Calculated properties

compound  system  theory  remark  result
clean W(110) surface  C atom (in C2H5S; bonded to 2 H, C and S) of the adsorbed product of the step EtSH → SEt* + H* (EtSH dissociates at a bond to H), adsorbate coverage of 0.88 per nm²  r2SCAN ΔSCF on r2SCAN+rVV10 geometries  its lab check passed, but had no case like this; the product may have lower forms  C 1s BE (vs. E_F, one-point calibration to experiment) 284.93 eV
clean Mo(110) surface  C atom (bonded to H, 2 C and Mo, and to Mo of the surface; C-C 1.43 to 1.48 Å, C-Mo 2.24 Å, C-surface Mo 2.32 Å) of intact adsorbed Mo(C6H6)2, adsorbate coverage of 0.89 per nm²  RPBE ΔSCF on r2SCAN+rVV10 geometries  its lab check passed, but had no case like this; partly dissociated, with a bond stretched by over 18%; at best metastable, as a reacted form is lower  C 1s BE (vs. E_F, one-point calibration to experiment) 284.70 eV
dried amorphous SiO2, with strained, exposed Si and 1.4 free OH per nm²  C atom (bonded to 3 H and N; C-N 1.45 Å; one of 3 alike) of intact adsorbed Hf(NEtMe)4, coverage 0.69 per nm²  r2SCAN ΔSCF on r2SCAN+rVV10 geometries  its lab check passed, but had no case like this; one small patch, and a learned potential made the glass; the surface is metastable, as it has a lower form; at best metastable, as a reacted form is lower  C 1s core ionization energy (relative to the vacuum level of the surface with no adsorbate, calibrated using one experimental peak) 291.09 eV
clean CoSi2(111) surface with Si–Co–Si trilayer termination  C atom (in C2H8NSi; bonded to 3 H and N; one of 2 alike) of reacted SiH3(NMe2) (split into C2H8NSi (on Co and Si) and H (on Co and Si)), adsorbate coverage of 0.91 per nm²  PBEsol ΔSCF on r2SCAN+rVV10 geometries  its lab check passed, but had no case like this; other products may be lower  C 1s BE (vs. E_F, one-point calibration to experiment) 285.59 eV
Ru(0001), with a quarter layer of O in hcp hollows (2×2)  C atom (in C5CrO5; bonded to O and Cr; one of 3 alike) of reacted Cr(CO)6 (split into C5CrO5 (on Ru) and CO (on Ru)), coverage 0.99 per nm²  RPBE ΔSCF on r2SCAN+rVV10 geometries  its lab check passed, but had no case like this; other products may be lower  C 1s BE (vs. E_F, one-point calibration to experiment) 285.62 eV
hydroxylated (-111) surface of monoclinic HfO2 with 2.3 terminal and 2.3 bridging OH groups per nm²  C atom (bonded to 2 H and 2 C; C-C 1.52 to 1.53 Å) of intact adsorbed BuPO3H2, adsorbate coverage of 0.76 per nm²  PBEsol ΔSCF on r2SCAN+rVV10 geometries  its lab check passed, but had no case like this; at best metastable, as a reacted form is lower  C 1s core ionization energy (relative to the vacuum level of the surface with no adsorbate, calibrated using one experimental peak) 289.63 eV
pristine RuAl(110)  C atom (bonded to 3 H and Si; one of 3 alike) of intact adsorbed SiMe3(NMe2), adsorbate coverage of 1.00 per nm²  RPBE ΔSCF on r2SCAN+rVV10 geometries  its lab check passed, but had no case like this; the hole is probably overscreened in this small cell; a charge-transfer final state, so the main line may lie higher  C 1s BE (vs. E_F, one-point calibration to experiment) 285.09 eV
gaseous (N,N'-diisopropylacetamidinato)copper dimer ([Cu(iPr-amd)]2)  C atom (bonded to H, N and 2 C; one of 4 alike), molecule in isolation  RPBE ΔSCF on r2SCAN+rVV10 geometries  its lab check passed, but lacked some of these elements  E_B(C 1s) (E_vac = 0, calibrated to one experimental line) 290.71 eV; XPS chemical shift of C 1s vs. C bonded to 4 H in CH4(g) -0.13 eV
bare 4H-SiC(11-20)  surface C atom (bonded to 4 Si; 1.5 Å below the surface's top heavy atom; one of 8 alike)  PBEsol ΔSCF on r2SCAN+rVV10 geometries  -  E_B(C 1s) (E_vac = 0, calibrated to one experimental line) 288.25 eV; ΔBE(C 1s) vs. the substrate peak 0.15 eV
bare TiN(100)  C atom (in C6H18N3Sn; bonded to 3 H and N; one of 6 alike) of reacted Sn(NMe2)4 (split into C6H18N3Sn (on Ti) and C2H6N (on Ti)), coverage 0.86 per nm²  PBEsol ΔSCF on r2SCAN+rVV10 geometries  its lab check passed, but had no case like this; other products may be lower; the hole is probably overscreened in this small cell  C 1s BE (vs. E_F, one-point calibration to experiment) 286.02 eV
gaseous tetrakis(ethylmethylamido)hafnium (Hf(NEtMe)4)  C atom (bonded to 2 H, N and C; one of 4 alike), molecule in isolation  r2SCAN ΔSCF on r2SCAN+rVV10 geometries  its lab check passed, but lacked some of these elements  E_B(C 1s) (E_vac = 0, calibrated to one experimental line) 290.82 eV; XPS chemical shift of C 1s vs. C bonded to 4 H in CH4(g) -0.02 eV; initial-state term of ΔE_B(C 1s) relative to C attached to 4 H in CH4 gas 1.08 eV; final-state contribution to the C 1s core-level shift relative to C bonded to 4 H in gas-phase CH4 -1.10 eV
clean Ir(111) surface  C atom (bonded to 2 F and C, and to Ir of the surface; one of 2 alike) of intact adsorbed hexafluorobutadiene, adsorbate coverage of 0.98 per nm²  PBEsol ΔSCF on r2SCAN+rVV10 geometries  its lab check passed, but had no case like this  C 1s BE (vs. E_F, one-point calibration to experiment) 287.32 eV
pristine NiAl(110)  C atom (bonded to 2 H, O and C; one of 4 alike) of intact adsorbed Si(OEt)4, adsorbate coverage of 1.08 per nm²  r2SCAN ΔSCF on r2SCAN+rVV10 geometries  its lab check passed, but had no case like this; partly dissociated, with a bond stretched by over 18%; the hole is probably overscreened in this small cell  C 1s BE (vs. E_F, one-point calibration to experiment) 286.79 eV
gaseous methoxo(methyl)bis(methylcyclopentadienyl)hafnium (Hf(MeCp)2Me(OMe))  C atom (bonded to 3 H and Hf), isolated molecule  PBEsol ΔSCF on r2SCAN+rVV10 geometries  its lab check passed, but lacked some of these elements  E_B(C 1s) (E_vac = 0, calibrated to one experimental line) 288.31 eV; XPS chemical shift of C 1s vs. C bonded to 4 H in CH4(g) -2.53 eV
Si0.5Ge0.5(100)-2×1 with 1 ML of H (one on every dimer atom)  C atom (in CH3; bonded to 3 H, and to Si of the surface; one of 2 alike) of reacted InMe3 (split into CH3In (on Ge) and 2 × CH3 (on Si)), adsorbate coverage of 0.82 per nm²  r2SCAN ΔSCF on r2SCAN+rVV10 geometries  its lab check passed, but had no case like this; one random arrangement of the alloy; other products may be lower  C 1s core ionization energy (relative to the vacuum level of the surface with no adsorbate, calibrated using one experimental peak) 289.05 eV
hydroxylated α-Al2O3(0001), with 15.3 bridging OH per nm²  C atom (in C6H15O3Si; bonded to 2 H, O and C; one of 3 alike) of the adsorbed product of the step O-H* + Si(OEt)4 → O-Si(OEt)3* + EtOH, coverage 0.73 per nm²  HSE06 ΔSCF on r2SCAN+rVV10 geometries  its lab check passed, but had no case like this; the product may have lower forms  C 1s core ionization energy (relative to the vacuum level of the surface with no adsorbate, calibrated using one experimental peak) 291.37 eV
Si(100)-(2×1), with one H on each dimer atom  C atom (in C4H10AlO; bonded to 3 H and C; one of 2 alike) of the adsorbed product of the step Si-H* + AlMe2(OiPr) → Si-AlMe(OiPr)* + CH4, coverage 0.85 per nm²  PBEsol ΔSCF on r2SCAN+rVV10 geometries  its lab check passed, but had no case like this; the product may have lower forms  C 1s core ionization energy (relative to the vacuum level of the surface with no adsorbate, calibrated using one experimental peak) 289.30 eV
bare β-Si3N4 (0001) surface  C atom (bonded to H, N and C, and to N of the surface; one of 2 alike) of intact adsorbed pyridine, adsorbate coverage of 0.67 per nm²  HSE06 ΔSCF on r2SCAN+rVV10 geometries  its lab check passed, but had no case like this; the surface is metastable, as it has a lower form  C 1s core ionization energy (relative to the vacuum level of the surface with no adsorbate, calibrated using one experimental peak) 291.76 eV
gaseous N,N'-diisopropyl-N'',N''-dimethylguanidine (Hguan)  C atom (bonded to 3 H and C; C-C 1.52 Å; one of 2 alike), molecule in isolation  RPBE ΔSCF on r2SCAN+rVV10 geometries  -  E_B(C 1s) (E_vac = 0, calibrated to one experimental line) 289.85 eV; XPS chemical shift of C 1s vs. C bonded to 4 H in CH4(g) -0.99 eV
amorphous InGaZnO4 with a surface OH density of 6.9 nm⁻²  C atom (bonded to H, O and 2 C) of intact adsorbed AlMe2(OiPr), adsorbate coverage of 0.86 per nm²  HSE06 ΔSCF on r2SCAN+rVV10 geometries  its lab check passed, but had no case like this; one small patch, and a learned potential made the glass; the surface is metastable, as it has a lower form; a bond of the surface opens  C 1s core ionization energy (relative to the vacuum level of the surface with no adsorbate, calibrated using one experimental peak) 291.50 eV
bare C54-TiSi2(001)  C atom (in C2H6NSn; bonded to 3 H and N, and to Ti of the surface) of reacted Sn(NMe2)4 (split into C2H6NSn (on Si and Ti), 2 × C2H6N (on Ti) and C2H6N (on Si)), coverage 0.64 per nm²  RPBE ΔSCF on r2SCAN+rVV10 geometries  its lab check passed, but had no case like this; the thin slab distorts; the surface is metastable, as it has a lower form; other products may be lower  C 1s BE (vs. E_F, one-point calibration to experiment) 285.72 eV
clean cubic TaN(100) in a distorted geometry  C atom (bonded to H and 2 C, and to Ta of the surface; C-C 1.44 to 1.52 Å, C-surface Ta 2.37 Å; one of 4 alike) of intact adsorbed aniline, adsorbate coverage of 0.65 per nm²  RPBE ΔSCF on r2SCAN+rVV10 geometries  its lab check passed, but had no case like this; the thin slab distorts; the surface is metastable, as it has a lower form; the slab is probably too thin, so it may be 0.4 eV off  C 1s BE (vs. E_F, one-point calibration to experiment) 284.37 eV
gaseous tris(isopropylcyclopentadienyl)lanthanum (La(iPrCp)3)  C atom (bonded to 3 H and C; the higher in binding energy of 2 such; one of 2 alike), molecule in isolation  HSE06 ΔSCF on r2SCAN+rVV10 geometries  its lab check passed, but lacked some of these elements  E_B(C 1s) (E_vac = 0, calibrated to one experimental line) 290.36 eV; XPS chemical shift of C 1s vs. C bonded to 4 H in CH4(g) -0.48 eV
bare Ge(100) in the p(2×2) buckled-dimer reconstruction  C atom (bonded to 2 O and C) of intact adsorbed acetic acid, adsorbate coverage of 0.78 per nm²  PBEsol ΔSCF on r2SCAN+rVV10 geometries  less sure, as electrons probably drifted into a level that the hole pulls down  C 1s core ionization energy (relative to the vacuum level of the surface with no adsorbate, calibrated using one experimental peak) 293.14 eV